DFT results

| formula | space group | functional | remark | formation energy from the elements [eV/atom] |
|---|---|---|---|---|
| ordered Cd0.75Hg0.25S0.25Se0.75 | Pm, No. 6 | r2SCAN | - | -0.6 |
| BeZn2Se2Te | P3m1, No. 156 | HSE06 | doubtful: it includes the strain energy of another functional's geometry | -0.8 |
| Ti2TaRe3 | P3m1, No. 156 | PBEsol | - | -0.3 |
| ordered InP0.75Sb0.25 | Amm2, No. 38 | PET-MAD-S 1.6+D3(BJ) (machine-learned potential) | - | -0.3 |
| ordered Al0.75Ga0.25 | Pm-3m, No. 221 | PBEsol | - | 0.0 |
| ordered Ba0.5Sr0.5Al2S2Se2 | C222, No. 21 | PET-OMat-S+D3(BJ) (machine-learned potential) | - | -1.4 |
| Pd2Ni3Sn2 | R-3m, No. 166 | MACE-MPA-0 (machine-learned potential) | - | -0.3 |
| Ta2BP | P6_3/mmc, No. 194 | HSE06 | - | -1.0 |
| BaSnS3 | R-3c | PBEsol+D3 | - | -1.3 |
| ordered In0.5Al0.5As0.75P0.25 | Amm2, No. 38 | r2SCAN+D3(BJ) | - | -0.5 |
| Ga3BP4 | R3m, No. 160 | LDA | doubtful: it includes the strain energy of another functional's geometry | -0.2 |
| ordered HgSn0.5Ge0.5P2 | I-4, No. 82 | HSE06 | - | 0.0 |
| ScZn2Ge | P4/mmm, No. 123 | HSE06 | - | -0.4 |
| Hf4C2SbP | P-6m2 | r2SCAN-L | - | -1.0 |
| inverse perovskite Ba3PbO | - | PBEsol+D3 | - | -1.5 |
| Ga3AsSe3Te3 | R3m, No. 160 | LDA | - | -0.3 |
| MnZnS2 | P-4m2, No. 115 | LDA | - | -0.5 |
| AgHg2AlO4 | I-42m, No. 121 | PBEsol | - | -1.0 |
| ScSb3Se2Te4 | R3m | r2SCAN+SOC | doubtful: it includes the strain energy of another functional's geometry | -0.5 |
| Mo3Pt2Cu3 | P-4m2, No. 115 | HSE06 | - | 0.0 |
| MnPtH6 | R-3, No. 148 | HSE06 | - | -0.1 |
| ordered Sc0.5In0.5N | R-3m, No. 166 | PBEsol | - | -1.0 |
| InZn2 | R-3m, No. 166 | r2SCAN | - | 0.2 |
| Co2SbAsO2 | P21 | HSE06 | - | -0.5 |